NiAc2O4 in I4/mmm; r2SCAN+U; size of the spin moment per nickel atom with spin-orbit interaction included: 1.61 μ_B
Ni2BaSi2 in P4/nmm; r²SCAN; Fermi-level DOS projected onto Ba 5d orbitals (per eV per Ba atom): 0.39; Fermi-level DOS projected onto Ni 3d orbitals (per eV per Ni atom): 0.43; Fermi-level DOS projected onto Si 3p orbitals (per eV per Si atom): 0.40